Calculated properties

1. Heusler Pd₂SnZr: B3LYP formation energy from the elements -0.78 eV atom⁻¹
2. Ba₅In₄S₇Te₄ (No. 44): PBEsol formation energy from the elements -1.32 eV atom⁻¹